Simulation summary

* F⁻-assisted aqueous reaction Si(NH2)2F-NHSiH3 + H2O (Si–N cleavage, silicon nitride cluster model), 3 additional explicit H₂O, etchant at 1 mol L⁻¹, associative reaction path: ωB97M-V/C-PCM//B3LYP-D4 (remark: this method missed its lab check; the change with temperature is unreliable; probably overstates the barrier, as another protonated group would leave first; ωB97M-V's Si-N barriers are far below those from measured etch rates) log10 of the Eyring rate per bond in s⁻¹ (80 °C, 1 mol/L of etchant) 1.5
* aqueous Si(OH)F2-OSiH3 + F⁻ reaction (Si–O cleavage, SiO2 cluster model), 2 additional explicit H₂O, etchant at 1 mol L⁻¹, associative reaction path: r²SCAN-D4/SMD//B3LYP-D4 (remark: this method missed its lab check; the change with temperature is unreliable) log10 of the Eyring rate per bond in s⁻¹ (80 °C, 1 mol/L of etchant) 3.4